Calculated properties

| Formula | Space group | Case | Method | Defect formation energy [eV] |
|---|---|---|---|---|
| rhombohedral Sc$_{4}$Pd$_{2}$AgIn | R$\bar{3}$m | neutral H at an interstitial site (H$_\text{i}$), 32-atom cell, from the pure elements | DFT-PBEsol | -0.33 |